crystal; space group; functional; result
rubidium scandium thorium telluride (Rb₃ScTh₂Te₆); #12; r2SCAN+rVV10; "nearest-neighbour bond length d(Sc–Te) 3.01 angstrom; nearest-neighbour bond length d(Th–Te) 3.16 angstrom; nearest-neighbour bond length d(Rb–Te) 3.55 angstrom"
silver antimonide (AgSb); #12; r2SCAN; "nearest-neighbour spacing d(Sb–Sb) 2.91 angstrom; nearest-neighbour bond length d(Ag–Sb) 2.92 angstrom"
ZrBr₂Cl₆; #15; r2SCAN+rVV10; "nearest-neighbour bond length d(Zr–Cl) 2.33 angstrom; nearest-neighbour bond length d(Br–Cl) 2.36 angstrom"
Nb2CoRh5; Amm2; r2SCAN; "nearest-neighbour bond length d(Co–Rh) 2.67 angstrom; nearest-neighbour spacing d(Rh–Rh) 2.67 angstrom; nearest-neighbour bond length d(Nb–Rh) 2.68 angstrom"
AgCu3Mn4O12; Im-3; r2SCAN+U; "nearest-neighbour bond length d(Cu–O) 1.89 angstrom; nearest-neighbour bond length d(Mn–O) 1.92 angstrom; nearest-neighbour bond length d(Ag–O) 2.60 angstrom"
Co₅Ga₄Al intermetallic; #123; r2SCAN; "nearest-neighbour bond length d(Co–Ga) 2.46 angstrom; nearest-neighbour bond length d(Co–Al) 2.47 angstrom"
calcium uranium scandium arsenide (Ca₃USc₂As₆); #12; r2SCAN; "nearest-neighbour bond length d(U–As) 2.75 angstrom; nearest-neighbour bond length d(Sc–As) 2.79 angstrom; nearest-neighbour bond length d(Ca–As) 2.98 angstrom"
Ca2Co7P4; Pmn21; r2SCAN; "nearest-neighbour bond length d(Co–P) 2.11 angstrom; nearest-neighbour bond length d(Ca–P) 2.80 angstrom"
Ba3O2At2; C2/m; r2SCAN+rVV10; "nearest-neighbour bond length d(Ba–O) 2.50 angstrom; nearest-neighbour bond length d(Ba–At) 3.56 angstrom"
sodium thallium plutonium fluoride (NaTlPuF₆); #163; r2SCAN; "nearest-neighbour bond length d(Pu–F) 2.16 angstrom; nearest-neighbour bond length d(Na–F) 2.31 angstrom; nearest-neighbour bond length d(Tl–F) 2.80 angstrom"
Sr2Ir3Ge; R-3m; r2SCAN; "nearest-neighbour bond length d(Ir–Ge) 2.64 angstrom; nearest-neighbour bond length d(Sr–Ir) 3.08 angstrom"
Hf5B6; Cmmm; r2SCAN; "nearest-neighbour spacing d(B–B) 1.83 angstrom; nearest-neighbour bond length d(Hf–B) 2.48 angstrom"
lithium mercury indium fluoride (LiHgInF₆); #102; r2SCAN; "nearest-neighbour bond length d(Li–F) 2.06 angstrom; nearest-neighbour bond length d(In–F) 2.08 angstrom; nearest-neighbour bond length d(Hg–F) 2.25 angstrom"
tundrite Na₂Ce₂TiSiO₆(CO₃)₂; -; r2SCAN+U; "nearest-neighbour bond length d(C–O) 1.26 angstrom; nearest-neighbour bond length d(Si–O) 1.62 angstrom; nearest-neighbour bond length d(Ti–O) 1.93 angstrom; nearest-neighbour bond length d(Na–O) 2.22 angstrom; nearest-neighbour bond length d(Ce–O) 2.40 angstrom"
TiNbIn; P63/mmc; r2SCAN; "nearest-neighbour bond length d(Ti–In) 2.76 angstrom; nearest-neighbour spacing d(Nb–Nb) 2.81 angstrom"
thallium vanadium chloride (Tl₃VCl₇); #8; r2SCAN+U+rVV10; "nearest-neighbour bond length d(V–Cl) 2.28 angstrom; nearest-neighbour bond length d(Tl–Cl) 2.77 angstrom"
calcium metaborate; #173; r2SCAN; "nearest-neighbour bond length d(B–O) 1.40 angstrom; nearest-neighbour bond length d(Ca–O) 2.27 angstrom"
LuH2Br; R-3m; r2SCAN+rVV10; "nearest-neighbour bond length d(Lu–H) 2.10 angstrom; nearest-neighbour bond length d(Lu–Br) 2.84 angstrom"
K2IrBr6; C2/m; r2SCAN+rVV10; "nearest-neighbour bond length d(Ir–Br) 2.46 angstrom; nearest-neighbour bond length d(K–Br) 3.33 angstrom"
Sc₃WFe₈ intermetallic; #160; r2SCAN; "nearest-neighbour spacing d(Fe–Fe) 2.42 angstrom; nearest-neighbour bond length d(Sc–Fe) 2.83 angstrom; nearest-neighbour bond length d(W–Fe) 2.84 angstrom"
Y3Os2O10; P-1; r2SCAN; "nearest-neighbour bond length d(Os–O) 1.87 angstrom; nearest-neighbour bond length d(Y–O) 2.25 angstrom"
rubidium yttrium uranium selenide (Rb₄Y₃USe₈); #166; r2SCAN+rVV10; "nearest-neighbour bond length d(Y–Se) 2.89 angstrom; nearest-neighbour bond length d(U–Se) 2.95 angstrom; nearest-neighbour bond length d(Rb–Se) 3.38 angstrom"
thallium copper sulfide (TlCu₃S₃); #223; r2SCAN; "nearest-neighbour bond length d(Cu–S) 2.28 angstrom; nearest-neighbour bond length d(Tl–Cu) 3.60 angstrom"
In2MoTeO8; Cmmm; r2SCAN; "nearest-neighbour bond length d(Mo–O) 1.91 angstrom; nearest-neighbour bond length d(Te–O) 1.99 angstrom; nearest-neighbour bond length d(In–O) 2.12 angstrom"